First-principles data

4H-silicon carbide, Cl substituting for C adjacent to H at an interstitial site
functional: hybrid DFT (HSE06)
association energy (positive = bound) for Cl_C[3+] + H_i[1-] -> (Cl_C-H_i)[2+]: 2.42 eV
association energy (positive = bound) for Cl_C[2+] + H_i[1-] -> (Cl_C-H_i)[1+]: 1.99 eV
association energy (positive = bound) for Cl_C[1+] + H_i[1-] -> (Cl_C-H_i)[0]: 1.56 eV
association energy (positive = bound) for Cl_C[0] + H_i[1-] -> (Cl_C-H_i)[1-]: 1.06 eV